rhombohedral ZnNiCl₆ (R-3, #148) was studied in r²SCAN, where its ρ equals 3.455 g/cc, its mean NN distance equals 2.270 angstrom, its unit-cell parameter a equals 5.929 angstrom, its unit-cell parameter c equals 15.95 angstrom and its mean distance d_avg of the 6 nearest atoms from the Zn site equals 2.455 angstrom. Co4Cu5 (I4/mmm) was studied in PBEsol, where its ρ equals 9.362 g/cc, its mean NN distance equals 2.465 angstrom, its unit-cell parameter a equals 7.429 angstrom, its unit-cell parameter c equals 3.557 angstrom and its mean distance d_avg of the 12 nearest atoms from the Co site equals 2.487 angstrom. tetragonal Au₅Zr₃ (P4/mmm, #123) was studied in r²SCAN, where its ρ equals 13.70 g/cc, its mean NN distance equals 2.917 angstrom, its unit-cell parameter a equals 3.555 angstrom and its mean distance between the Zr site and its first-shell neighbors equals 3.085 angstrom. tetragonal PrSCl (P4/nmm, #129) was studied in PBEsol, where its ρ equals 5.355 g/cc, its mean NN distance equals 2.806 angstrom, its unit-cell parameter a equals 4.169 angstrom, its unit-cell parameter c equals 7.436 angstrom and its mean distance d_avg of the 13 nearest atoms from the S site equals 3.298 angstrom.